Calculations on a Si dangling bond (backed by two Si and one O) near the interface of HfSiO4 on Si(001) (0.6 Å into the Si from interface 2, the lower (001) face of Si against HfSiO4, total charge +1, reaction: Si-H + H on an anion → bare Si + H2) with HISS (remark: one path at one site in one model; the same calculation in HSE06 missed its lab check) yield a TS energy vs. isolated DB⁰ + H$_{2}$(g) + h⁺ at the Si VBM of -0.31 eV and a final-state energy relative to the isolated neutral dangling bond, gas-phase H$_{2}$ and a hole at the Si VBM of -0.41 eV.

With HISS, we obtain for a Si dangling bond (backed by two N and one O) near the interface of Si2N2O on Si(001) (3.5 Å into the amorphous Si2N2O from interface 1, total charge +1, reaction: among the atoms of Si-H + H on an anion, a step that breaks O-H and forms H-H) (remark: one path at one site in one model; a more direct path may be much lower; the H2 is bound to the site; not checked against measurements) a TS energy vs. isolated DB⁰ + H$_{2}$(g) + h⁺ at the Si VBM of -0.12 eV.